{"compound": "amorphous Si3N4 with 4.3 NH2 and 4.3 NH per nm², carrying the product of Ru(PhEt)(Et-chd) → Ru(PhEt)* + Et-chd", "system": "reaction Ru(PhEt)* + H2 → Ru(PhEt)(H2) (which leaves the surface, with the co-reactant's H-H bond parted), lateral cell area: 1.16 nm²", "method": "HSE06-D3(BJ)//r2SCAN+rVV10", "remark": "not checked against measurements; a higher saddle may lie on the way; a lower path may exist; a spin crossing wasn't calculated; its edge-sharing tetrahedra may be unusually reactive; its electronic state is in doubt; one patch of a glass that a learned potential made; the precursor's own reaction is doubtful; the reference surface relaxed to a lower form; the slab has a lower form; the surface rearranged as it relaxed", "TS energy relative to separated reactants [eV]": 0.38}
{"compound": "hydroxylated rutile SnO2(110) (4.7 terminal and 4.7 bridging OH per nm²)", "system": "reaction O-H* + MoCl5 → O-MoCl4* + HCl at a full inhibitor layer of (dimethylamino)trimethylsilane (bound by SiMe3(NMe2) + H* → SiC3H9* + C2H7N; 2.3 per nm²), less one molecule per cell,, lateral cell area: 1.29 nm²", "method": "r2SCAN+rVV10", "remark": "not checked against measurements; sensitive to the slab's thickness", "TS energy relative to separated reactants [eV]": -0.58, "E_TS − E_IS, with the adsorbed state as initial state (IS) [eV]": 0.85, "shift of the transition-state energy by the inhibitor, inhibited less uninhibited surface, each at its best site [eV]": 0.61, "reaction energy from the separated reactants to the adsorbed products [eV]": -1.39, "energy of the separated products relative to the separated reactants [eV]": -1.15}
{"compound": "amorphous MoO3 with 4.1 OH per nm² (a model of molybdenum's native oxide)", "system": "reaction O-H* + Ru(EtCp)2 → O-Ru(EtCp)* + EtCpH (Ru(EtCp)2 = bis(ethylcyclopentadienyl)ruthenium) at a full inhibitor layer of 3-hexyne (bound by hexyne + H* → C6H11*; 2.7 per nm²), 1.46 nm² cell", "method": "HSE06-D3(BJ)//r2SCAN+rVV10", "remark": "not checked against measurements; a higher saddle may lie on the way; a lower path may exist; from a constrained structure, not a true saddle; one patch of a glass that a learned potential made", "TS energy relative to separated reactants [eV]": 2.28, "E_TS − E_IS, with the adsorbed state as initial state (IS) [eV]": 2.96, "shift of the transition-state energy by the inhibitor, inhibited less uninhibited surface, each at its best site [eV]": 2.43}
{"compound": "clean TiN(100)", "system": "reaction [C4H9S]* + WF6 → F* + [C4H9S]WF5 at a full inhibitor layer of butanethiol (bound by BuSH → C4H9S* + ½ H2; 5.6 per nm²), less one molecule per cell,, lateral cell area: 1.78 nm²", "method": "rev-vdW-DF2//r2SCAN+rVV10", "remark": "not checked against measurements; the reference layer relaxed to a lower form; the top may be a constrained point on the way into the layer", "TS energy relative to separated reactants [eV]": 0.34}
{"compound": "native cobalt oxide, modelled as wurtzite CoO(0001) with 5.7 bridging OH/nm²", "system": "reaction Ru(tmm)(CO)3 → Ru(tmm)(CO)2* + CO (Ru(tmm)(CO)3 = tricarbonyl(trimethylenemethane)ruthenium) at a full inhibitor layer of (dimethylamino)trimethylsilane (bound by SiMe3(NMe2) + H* → SiC3H9* + C2H7N; 2.8 per nm²), less one molecule per cell,, lateral cell area: 1.40 nm²", "method": "HSE06-D3(BJ)//r2SCAN+rVV10", "remark": "not checked against measurements", "TS energy relative to separated reactants [eV]": 1.07, "E_TS − E_IS, with the adsorbed state as initial state (IS) [eV]": 1.92, "shift of the transition-state energy by the inhibitor, inhibited less uninhibited surface, each at its best site [eV]": -0.11, "reaction energy from the separated reactants to the adsorbed products [eV]": 0.46, "energy of the separated products relative to the separated reactants [eV]": 0.60}
{"compound": "aminated monoclinic HfO2(001) surface with 3.8 NH2 and 3.8 OH groups per nm² (all in bridging sites)", "system": "reaction O-H* + SiMe3(NMe2) → O-SiMe3* + HNMe2 (SiMe3(NMe2) = (dimethylamino)trimethylsilane), lateral cell area: 1.06 nm²", "method": "rev-vdW-DF2//r2SCAN+rVV10", "remark": "r2SCAN+rVV10 missed its lab check on barriers; an approximate top, which may be no true saddle; the slab has a lower form", "TS energy relative to separated reactants [eV]": 1.26}
{"compound": "clean (110) surface of molybdenum", "system": "reaction MoF6 → MoF5* + F* at a full inhibitor layer of butanal (bound by butanal → C4H7O* + ½ H2; 5.9 per nm²), lateral cell area: 1.54 nm²", "method": "rev-vdW-DF2//r2SCAN+rVV10", "remark": "not checked against measurements; from a constrained structure, not a true saddle; the inhibitors move aside, over an unknown barrier; the top may be a constrained point on the way into the layer", "TS energy relative to separated reactants [eV]": 0.31, "shift of the transition-state energy by the inhibitor, inhibited less uninhibited surface, each at its best site [eV]": 2.86}
{"compound": "amorphous SiO2 with 4.1×10¹⁴ OH/cm²", "system": "reaction O-[C10H23Si]* + Ru(EtCp)2 → O-Ru(EtCp)* + [C10H23Si]EtCp (Ru(EtCp)2 = bis(ethylcyclopentadienyl)ruthenium) at a full inhibitor layer of (dimethylamino)dimethyl(octyl)silane (bound by SiMe2(nOct)(NMe2) + H* → SiC10H23* + C2H7N; 2.8 per nm²), less one molecule per cell,, lateral cell area: 1.45 nm²", "method": "rev-vdW-DF2//r2SCAN+rVV10", "remark": "not checked against measurements; from a constrained structure, not a true saddle; one patch of a glass that a learned potential made; the reference layer relaxed to a lower form; the slab has a lower form", "TS energy relative to separated reactants [eV]": 4.71, "E_TS − E_IS, with the adsorbed state as initial state (IS) [eV]": 5.53}
{"compound": "clean (110) surface of tungsten", "system": "reaction HfCp(NMe2)3 → Hf(C5H5)(NMe2)2* + NMe2* (HfCp(NMe2)3 = (cyclopentadienyl)tris(dimethylamido)hafnium) at a full inhibitor layer of butanethiol (bound by BuSH → C4H9S* + ½ H2; 6.1 per nm²), lateral cell area: 1.48 nm²", "method": "optB88-vdW//r2SCAN+rVV10", "remark": "not checked against measurements; from a constrained structure, not a true saddle", "TS energy relative to separated reactants [eV]": 8.80, "E_TS − E_IS, with the adsorbed state as initial state (IS) [eV]": 9.53, "shift of the transition-state energy by the inhibitor, inhibited less uninhibited surface, each at its best site [eV]": 11.04}
{"compound": "clean (111) surface of platinum", "system": "reaction Hf(NMe2)4 → Hf(NMe2)3* + NMe2* (Hf(NMe2)4 = tetrakis(dimethylamido)hafnium) at a full inhibitor layer of butanal (bound by butanal → C4H7O* + ½ H2; 5.4 per nm²), less one molecule per cell,, lateral cell area: 1.67 nm²", "method": "rev-vdW-DF2//r2SCAN+rVV10", "remark": "not checked against measurements; from a constrained structure, not a true saddle; the reference layer relaxed to a lower form", "TS energy relative to separated reactants [eV]": 2.15, "E_TS − E_IS, with the adsorbed state as initial state (IS) [eV]": 2.69, "shift of the transition-state energy by the inhibitor, inhibited less uninhibited surface, each at its best site [eV]": 4.71}
{"compound": "clean (0001) surface of ruthenium", "system": "reaction [C4H10Si]* + Ru(tmm)(CO)3 → [C4H10Si]Ru(tmm)(CO)2* + CO (Ru(tmm)(CO)3 = tricarbonyl(trimethylenemethane)ruthenium) at a full inhibitor layer of butylsilane (bound by SiH3(nBu) → SiC4H10* + H2; 6.3 per nm²), less one molecule per cell,, lateral cell area: 1.57 nm²", "method": "r2SCAN+rVV10", "remark": "not checked against measurements; a structure isn't fully relaxed; from a constrained structure, not a true saddle; the reference layer relaxed to a lower form", "TS energy relative to separated reactants [eV]": 6.34, "E_TS − E_IS, with the adsorbed state as initial state (IS) [eV]": 6.76}
{"compound": "amorphous TiO2 with 4.1×10¹⁴ OH/cm²", "system": "reaction Ru(acac)2(CO)2 → Ru(acac)(CO)2* + acac* (Ru(acac)2(CO)2 = bis(acetylacetonato)dicarbonylruthenium), lateral cell area: 1.46 nm²", "method": "optB88-vdW//r2SCAN+rVV10", "remark": "r2SCAN+rVV10 missed its lab check on barriers; one patch of a glass that a learned potential made; the saddle may be that of another motion", "TS energy relative to separated reactants [eV]": -0.82, "maximum activation energy from any minimum along the reaction path [eV]": 0.85}